Calculations on the solvated second intermediate (INT2) in HF₂⁻ cleavage of the Si-Si bond of cluster Si(SiH₃)(OH)₂-SiH₃ (Si model) in aqueous solution (4 further explicit waters, etchant at 1 mol/L, associative path; at this point: adduct) with ωB97M-V/SMD//B3LYP-D4 yield a Si-Si Wiberg bond order (bond to the leaving group) of 0.91, an IAO partial charge of the central Si of 1.13 e, a net atomic charge of the leaving Si from IAO population analysis of 0.30 e and a bond order (Wiberg) of the new Si–F linkage of 0.35.
Calculations on a coherent, periodic (110) multilayer of perovskite-phase SrTiO₃ and SrZrO₃ (2 and 2 cation planes in turn, stress-free, space group Pc) with r²SCAN+rVV10 (remark: not checked against measurements) yield a Ti effective coordination number of 5.4, a maximum atomic displacement of Ti relative to its ideal position of 0.17 Å, a mean Zr–X distance (X = bonded atom) of 2.078 Å, a shortest nearest-neighbour bond length at Zr sites of 2.056 Å, a Zr effective coordination number of 6 and a maximum atomic displacement of Zr relative to its ideal position of 0.06 Å.